compound & symmetry & functional & result \\
\hline
IrRh₂Ni₂Al₅ & R3m & MACE-MPA-0 (machine-learned potential) & Voigt–Reuss–Hill shear modulus 72.25 GPa; Young's modulus E in the Hill approximation 192.8 GPa; elastic constant C11 321.2 GPa; elastic constant C12 138.6 GPa; elastic constant C13 120.2 GPa; elastic constant C33 347.4 GPa \\
VFeSb & P6₃/mmc & MACE-MPA-0 (machine-learned potential) & volume 14.7 Å³/atom \\